r²SCAN run on InAg₃La₃ in C2/m finished: DOS at the Fermi level = 1.00 per eV per atom
r2SCAN+rVV10 run on Bi₇Sn₂In₁₂ in P6̄ finished: DOS at the Fermi level = 0.45 per eV per atom
r²SCAN run on GaZnRhSr in R3m finished: DOS at the Fermi level = 0.45 per eV per atom
r²SCAN run on Pd3Sn2Te2 in P21/c finished: DOS at the Fermi level = 0.36 per eV per atom
r²SCAN run on MoPd3Pt12 in P4/mmm finished: DOS at the Fermi level = 1.37 per eV per atom
r²SCAN run on Co2HfIn in Fm-3m finished: DOS at the Fermi level = 0.27 per eV per atom
r2SCAN+rVV10 run on Ba2Ag4SnSb3 in P-4m2 finished: DOS at the Fermi level = 0.31 per eV per atom
r²SCAN run on Hg₄K₃F₁₂ in Im3̄ finished: DOS at the Fermi level = 0.30 per eV per atom
r²SCAN run on Fe15Ge in Cmmm finished: DOS at the Fermi level = 0.50 per eV per atom
r²SCAN run on FeMoV₆ in Cmmm finished: DOS at the Fermi level = 1.05 per eV per atom
r²SCAN run on Sn₃Pd₄SrBa₂ in P4̄m2 finished: DOS at the Fermi level = 0.58 per eV per atom
r²SCAN run on Ga₂Co₄Zr₃ in C2/m finished: DOS at the Fermi level = 0.67 per eV per atom
r²SCAN run on Ru₅VTa₄ in P4/mmm finished: DOS at the Fermi level = 0.89 per eV per atom
r²SCAN run on Sc6PtZn3 in P21/m finished: DOS at the Fermi level = 0.66 per eV per atom
r²SCAN run on Na2MgPdH6 in P4/mmm finished: DOS at the Fermi level = 0.074 per eV per atom
r²SCAN run on Zn₇Ca₂ in R3̄m finished: DOS at the Fermi level = 0.31 per eV per atom
r2SCAN+rVV10 run on CuPdTe4 in P2/m finished: DOS at the Fermi level = 0.56 per eV per atom
r²SCAN run on ZnCuCoZr₂ in P2₁/m finished: DOS at the Fermi level = 0.70 per eV per atom
r²SCAN run on Zr4AlAs in P4/mcc finished: DOS at the Fermi level = 0.53 per eV per atom
r²SCAN run on Sn₂CuNiY in I4̄m2 finished: DOS at the Fermi level = 0.39 per eV per atom
r²SCAN run on Au₂PtCa₂ in C2/m finished: DOS at the Fermi level = 0.28 per eV per atom
r2SCAN+rVV10 run on PbBa₅I₄ in I4/m finished: DOS at the Fermi level = 0.44 per eV per atom
r²SCAN run on In₃La₅Sr in P6̄2m finished: DOS at the Fermi level = 0.43 per eV per atom
r²SCAN run on In₃RhSc₃Si₂ in P6̄2m finished: DOS at the Fermi level = 0.30 per eV per atom